DFT results

| Crystal | Symmetry | Case | Functional | Result |
|---|---|---|---|---|
| CdAgLaSb$_{2}$ | P3m1 | at 3 gigapascals | AM05 | computed E$_{g}$^dir 0.574 eV |
| Ta$_{3}$W$_{2}$ | C2/m | - | r²SCAN | density of states within about 0.2 eV of the Fermi energy 0.815 states/eV per atom |